Computed values

Compound  Case  Functional  Remark  ΔE_seg from a substitutional site in bulk NiSi (negative = attractive) [eV]
substitutional Mg on Si sites at the (110) twin boundary of MnP-type NiSi  Si-site substitution, d = 1.9 Å from the GB plane, GB area per solute 0.68 nm²  DFT-r2SCAN  not checked against measurements  -0.05